{"formula": "the gas-phase oxidative addition Pt(CH3)2 + HBr → PtH(CH3)2Br", "xc": "collision theory for hard spheres 5 Å across", "remark": "not checked against measurements; no saddle was found, and the real rate may be far lower; may be far slower at low pressure", "log10 of an upper bound on the rate constant in cm³ molecule⁻¹ s⁻¹ (100 °C, high-pressure limit)": -9.5, "log10 of an upper bound on the rate constant in cm³ molecule⁻¹ s⁻¹ (200 °C, high-pressure limit)": -9.5, "log10 of an upper bound on the rate constant in cm³ molecule⁻¹ s⁻¹ (300 °C, high-pressure limit)": -9.5, "log10 of an upper bound on the rate constant in cm³ molecule⁻¹ s⁻¹ (400 °C, high-pressure limit)": -9.4}